Calculated properties

crystal; space group; case; functional; remark; surface energy [J/m²]
BaAuIn3; I4mm; (100) surface, 4.7 Å film; r²SCAN; -; 0.70
BaPd₂Al; #59; (010) slab, 10.4 Å film; PET-MAD-S 1.6 (machine-learned potential); -; 1.13
ordered Mg₀.₅Zn₀.₅Ag; #225; (110) slab, 6.8 Å film; BLYP; doubtful: it includes the strain energy of another functional's geometry; 0.37
bismuth indate (BiInO₃); #33; (010) slab, 11.3 Å film; PET-OMat-S (machine-learned potential); -; 0.80
HfNb2TiO8; Imm2; (100) surface, 10.1 Å film; r²SCAN; doubtful: a label or description may not fit the structure that was computed; 0.88
ordered Ta₀.₃₇₅Nb₀.₆₂₅; #123; (110) slab, 9.3 Å film; HSE06; doubtful: it includes the strain energy of another functional's geometry; 2.36
sodium peroxide (NaO); #64; (110) slab, 6.4 Å film; r²SCAN; -; 0.64
ZnSn2Bi; R3m; (11-20) surface, 8.7 Å film; HSE06; doubtful: it includes the strain energy of another functional's geometry; 0.34
Ba₂CdB₂O₆; #12; (100) slab, 8.5 Å film; r2SCAN+D3(BJ)+SOC; -; 0.96
ordered K₂Mg₀.₅Cd₀.₅Sn; #187; (112̄0) slab, 5.2 Å film; r²SCAN; -; 0.25
HfAuN; #139; (100) slab, 3.9 Å film; PBEsol; -; 1.40
Ca₄RhAg₃; #166; (101̄0) slab, 7.3 Å film; PBEsol; -; 0.81
BaMnP2Se8; P-3; (10-10) surface, 10.5 Å film; SevenNet-l3i5 (machine-learned potential); -; 0.01
Nb₅Ru₆Pd; #71; (001) slab, 6.4 Å film; r²SCAN; -; 2.71
niobium diphosphide (NbP₂); #12; (110) slab, 9.0 Å film; PBEsol; -; 1.77
CoCu; #166; (101̄1) slab, 8.5 Å film; PET-OMat-S (machine-learned potential); -; 1.93
V₄AuAsN₂; #187; (112̄0) slab, 6.0 Å film; PET-MAD-S 1.6 (machine-learned potential); -; 1.81
Fe₂Co₃Ni₂; #160; (112̄0) slab, 4.9 Å film; r²SCAN; -; 2.44
AlB2-type BaGa2; P6/mmm; (11-20) surface, 13.1 Å film; TM; doubtful: it includes the strain energy of another functional's geometry; 0.97
CaMnF₆; #225; (001) slab, 4.0 Å film; PET-OMat-S (machine-learned potential); -; 0.33
LaOH; #166; (112̄0) slab, 8.0 Å film; HSE06; -; 0.83
V6Ga2C; I4/mmm; (101) surface, 17.6 Å film; PBEsol; -; 2.55
ZrAg₂In; #99; (110) slab, 9.0 Å film; PBEsol; -; 1.25
Sr₃ZnIn; #63; (001) slab, 11.3 Å film; r²SCAN; -; 0.52